crystal & symmetry & case & theory & remark & result \\
\hline
titanium (Ti) & P6$_{3}$/mmc & B at a vacancy trap site, equilibrium vacancies, 1 bar B$_{2}$H$_{6}$ + 1 bar H$_{2}$, compound formation excluded & r²SCAN+rVV10 on rescaled r²SCAN geometries & not checked against measurements; beyond the dilute limit, so only a formal value & log₁₀ c$_{eq}$ (dissolved B atoms per host atom, T = 400 °C) 1.6; log₁₀ c$_{eq}$ (dissolved B atoms per host atom, T = 800 °C) 3.5 \\
MoOCl4 adsorbed on Si-terminated hexagonal MoSi2(10-11) & - & - & detailed balance with unit sticking on RPBE//rev-vdW-DF2 & the same calculation in rev-vdW-DF2 missed its lab check on binding energies & log10 of the desorption rate constant in s⁻¹ at 200 °C 4.3; log10 of the desorption rate constant in s⁻¹ at 300 °C 6.7; log10 of the desorption rate constant in s⁻¹ at 400 °C 8.4 \\
Sn adatom on a freestanding 2H-MoS$_{2}$ monolayer & - & - & dielectric-dependent range-separated hybrid r²SCAN & such values missed their lab check & trap level E$_{t}$ − E$_{v}$ (2+/+) 0.41 eV; trap depth E$_{c}$ − E$_{t}$ (2+/+) 2.34 eV; Fermi-level position of the +2/+1 charge-state transition, with the vacuum level as zero -6.24 eV; trap level E$_{t}$ − E$_{v}$ (+/0) 1.51 eV; trap depth E$_{c}$ − E$_{t}$ (+/0) 1.25 eV; Fermi-level position of the +1/0 charge-state transition, with the vacuum level as zero -5.15 eV \\
gaseous RhOBr2 & - & name: dibromooxorhodium & r²SCAN-D4//ωB97X-D3(BJ) & not checked against measurements & ionization energy without geometry relaxation 9.58 eV; adiabatic ionization energy 9.55 eV; EA_v 2.57 eV; electron affinity E(optimized neutral) − E(optimized anion) 3.23 eV; first VDE of the corresponding monoanion 3.72 eV \\
zirconium nitride (ZrN) & Fm$\bar{3}$m & randomly distributed O_N substitutional defects, N-site fraction 24%, overall site fraction 12.0/100 & DFT-PBEsol & - & typical O–O NN distance 3.15 angstrom; typical d$_{NN}$(O→N) 3.18 angstrom; typical d$_{NN}$(O→Zr) 2.28 angstrom; typical N–N NN distance 3.20 angstrom; typical d$_{NN}$(N→Zr) 2.22 angstrom; typical Zr–Zr NN distance 3.13 angstrom \\
transition state in the aqueous cleavage of the In-N bond of In(OH)2(H2O)-NH2 (a cluster model of InN) by acid hydrolysis with H3O⁺ & - & 3 further explicit waters, etchant at 1 mol/L, hydrolysis; at this point: In-N breaks & B3LYP-D4/C-PCM & - & d(In–N) for the bond to the leaving group 2.965 angstrom; imag. freq. (abs. value) 166 1/cm \\
reaction Cu(iPr-amd)* → Cu* + iPr-amd* on Al-terminated θ-CuAl2(001) precovered with 21.9 Cu per nm² & - & 1.83 nm² cell, iPr-amd: N,N'-diisopropylacetamidinate & rev-vdW-DF2 & the saddle has no imaginary mode on a rigid slab; the surface itself rearranges; counts from the reactant's rearranged layer; the layer is metastable & breaking Cu-N bond distance at the TS 2.80 angstrom; net QTAIM charge on the adsorbate in the transition state -0.43 e; ΔZPE‡ (forward) -0.02 eV \\
gaseous TiHCl2 & - & name: dichlorohydridotitanium & ωB97M-V//ωB97X-D3(BJ) & not checked against measurements; a ground state's spin is unsure & adiabatic ionization energy 8.83 eV \\